First-principles data

compound  system  theory  remark  E_TS − E_IS, with the reactants adsorbed separately as the initial state [eV]
Me-amd* + CH3OH* → HMe-amd* + CH3O* on the Ru(0001) surface  HMe-amd: N,N'-dimethylacetamidine, Me-amd: N,N'-dimethylacetamidinate  rev-vdW-DF2  this method missed its lab check  0.10
reaction Mo(CH2CHCH2)Cp(CO)2* + O* → Mo(CH2CHCH2)Cp(CO)* + CO2* on Mo(110)  -  RPBE//rev-vdW-DF2  -  1.85